According to DFT-HSE06, elemental sulfur (S) (space group P3_121, No. 152) has a computed band-gap energy of 2.94 eV. Experiment gives S (Fddd) a band gap of 2.65 eV (298 K).

At the DFT-HSE06 level, C17H13ClN2O (space group P-1) shows a computed band-gap energy of 3.23 eV.